Computed values

| Formula | Symmetry | Case | Functional | Remark | Result |
|---|---|---|---|---|---|
| cubic GaAs(110) on top of tetragonal ZnCN₂(110) | - | - | r²SCAN+rVV10 | - | work of interfacial separation 0.474 J/m²; shortest interatomic distance across the interface 2.05 Å; interface dipole potential -0.271 eV |
| Fm-3m Ag(110) on Fd-3m ZnAl2O4(110) | - | - | r²SCAN+rVV10 | this method failed a lab check: work of separation | work of interfacial separation 0.935 J/m² |
| Pm-3n W(110) on Fd-3m Ge(110), fit 2 | - | - | r²SCAN+rVV10 | - | shortest interatomic distance across the interface 2.46 Å; interface dipole potential -0.426 eV |
| cubic Xe(110) on rhombohedral KDyS₂(101̄4) | - | - | r²SCAN+rVV10 with HSE06 band edges | 4f levels left out | valence band offset of Xe with respect to KDyS₂ -2.81 eV; conduction band offset of Xe with respect to KDyS₂ 0.999 eV |
| cubic LiBr(110) on cubic GaP(110), lattice match 2 | - | - | r²SCAN+rVV10 with HSE06 band edges | - | valence band offset of LiBr with respect to GaP -2.41 eV; conduction band offset of LiBr with respect to GaP 1.51 eV |
| Cu(111) on V2C(110) (ζ-Fe2N structure) | - | - | r²SCAN+rVV10 | - | work of separation (WoS) 3.24 J/m²; W_ad (capped at 2γ_metal) 3.24 J/m²; Young's contact angle 41.7 °; equilibrium interfacial distance d_0 1.75 Å |
| L12 ThRh₃(100) on top of cubic ZnS(110) | - | - | r²SCAN+rVV10 | this method failed a lab check: work of separation | work of interfacial separation 2.49 J/m² |
| pyrochlore Gd₂Ti₂O₇(110) on top of cubic PbS(110) | - | - | r²SCAN+rVV10 | - | work of interfacial separation 0.536 J/m²; shortest interatomic distance across the interface 2.38 Å; interface dipole potential -1.45 eV |
| Be1 Ge2 Ti3 Zr3 | P6̄2m | - | PBEsol | - | modulus of rigidity 78 GPa; elastic modulus (E) 195 GPa |
| cubic NaCl(100) on rock-salt MgO(100) | - | - | r²SCAN+rVV10 with HSE06 band edges | - | valence band offset of NaCl with respect to MgO -0.982 eV; conduction band offset of NaCl with respect to MgO -0.989 eV |
| TiGe2 on AlAs(001) | - | - | r2SCAN | - | interfacial energy per unit area (γ_int) 1.03 J/m² |
| orthorhombic Y₃Ge₄(001) on top of cubic AlP(110) | - | - | r²SCAN+rVV10 | this method failed a lab check: work of separation | work of interfacial separation 1.77 J/m² |
| CdGeN₂ (cadmium germanium nitride) | Pna2₁ | carriers: electrons | HSE06 | - | smallest HSE06 direct gap between the first and second conduction bands near the band edge (up to 5 eV) 3.01 eV |
| Mo1 N1 Ti3 | Pm3̄m | (110) face | r2SCAN | - | E_surf 2.52 J/m² |
| cubic CdF₂(110) on top of TiO₂(101) (I4₁/amd) | - | - | r²SCAN+rVV10 | - | work of interfacial separation 1.21 J/m²; shortest interatomic distance across the interface 2.02 Å; interface dipole potential -1.42 eV |
| rhombohedral Bi(011̄2) on top of orthorhombic AlGaN₂(100) [wurtzite (11-20)] | - | - | r²SCAN+rVV10 | - | shortest interatomic distance across the interface 2.83 Å; interface dipole potential -0.555 eV |
| β-(InₓGa₁₋ₓ)₂O₃ (x = 0.125)/β-AlₓIn₁₋ₓGaO₃ (x = 0.5), pseudomorphic on β-In₀.₂₅Ga₁.₇₅O₃(2̄01) | - | - | a dielectric-dependent hybrid+SOC | - | conduction band offset of β-Al₀.₅In₀.₅GaO₃ with respect to β-In₀.₂₅Ga₁.₇₅O₃ 0.207 eV; calculated bandgap of β-In₀.₂₅Ga₁.₇₅O₃ 4.76 eV; calculated bandgap of β-Al₀.₅In₀.₅GaO₃ 4.73 eV |
| antifluorite Na₂Te(111) on β-TeO₃(101̄1) | - | - | r²SCAN+rVV10 with HSE06 band edges | - | valence band offset of Na₂Te with respect to TeO₃ 1.79 eV; conduction band offset of Na₂Te with respect to TeO₃ 1.37 eV |
| HfSe₂ (2L) | - | - | r²SCAN+rVV10 | - | normal interface stiffness (K_nn) 57.9 GPa/nm; tangential interface stiffness (K_t) 17.0 GPa/nm; interlayer gap between outermost atomic planes 3.11 Å |
| Fm-3m NaCl(100) on P21/m Bi2In4S9(101), fit 2 | - | - | r²SCAN+rVV10 with HSE06 band edges | - | valence band offset of NaCl with respect to Bi₂In₄S₉ -1.84 eV; conduction band offset of NaCl with respect to Bi₂In₄S₉ 2.54 eV |
| Fm-3m Pt(110) on P-3m1 Mg3Sb2(10-11) | - | - | r²SCAN+rVV10 with HSE06 band edges | this method failed a lab check: a barrier's change between two metals on one substrate | Φ_Bn 0.183 eV; Φ_Bp 0.334 eV |
| Bi1 In1 Mg1 O6 Zn1 | R3 | - | r2SCAN | - | modulus of rigidity 71 GPa; elastic modulus (E) 184 GPa |
| Si₁₋ₓGeₓ (x = 0.90625)/GaP₁₋ₓSbₓ (x = 0.3125), pseudomorphic on GaAs(110) | - | - | HSE06+SOC | - | valence band offset of Si₀.₀₉₃₇₅Ge₀.₉₀₆₂₅ with respect to GaP₀.₆₈₇₅Sb₀.₃₁₂₅ 0.369 eV; calculated bandgap of Si₀.₀₉₃₇₅Ge₀.₉₀₆₂₅ 0.745 eV; calculated bandgap of GaP₀.₆₈₇₅Sb₀.₃₁₂₅ 1.48 eV |
| tetragonal ZnSiAs₂(110) on cubic GaAs(110) | - | - | r²SCAN+rVV10 with HSE06 band edges | - | valence band offset of ZnSiAs₂ with respect to GaAs -0.164 eV; conduction band offset of ZnSiAs₂ with respect to GaAs 0.224 eV |